Computed values

Ba-doped polar orthorhombic HfO2 (Pca2₁) with Ba on 3.12% of cation sites and charge-compensating vacancies on 1.56% of O sites, (111) film, equibiaxial strain +2%, one SQS realization, cell contents Hf31BaO63
functional: r2SCAN+rVV10
average Bader charge per Ba atom: 1.53 e
average Bader charge per Hf atom: 2.73 e
average Bader charge per O atom: -1.37 e

monoclinic Hf0.5Zr0.5O2, space group P21/c, doped with barium (6.25% of cation sites) and containing 3.12% compensating oxygen vacancies, in-plane lattice fixed to the polar phase's (001) plane at -2% biaxial strain, most stable orientation of this phase, one Hf15Zr15Ba2O62 special quasirandom structure
functional: r2SCAN+rVV10
average Bader charge per Ba atom: 1.53 e
average Bader charge per Hf atom: 2.71 e
average Bader charge per Zr atom: 2.66 e
average Bader charge per O atom: -1.35 e